First-principles data

PW6B95-D3(BJ)//ωB97X-D3(BJ) gives vapor-phase SiH2 insertion into a bond of SiH3CH3 producing CH3SiH2SiH3 a ΔH of reaction at 298 K of -230.9 kJ/mol.
optB88-vdW//PBE0-D3(BJ) gives the gas-phase reaction CH3NC(CH3)NCH2 → CH3NCCH2 + CH2NH (remark: not checked against measurements) a molar reaction enthalpy at 298 K of 119.1 kJ/mol.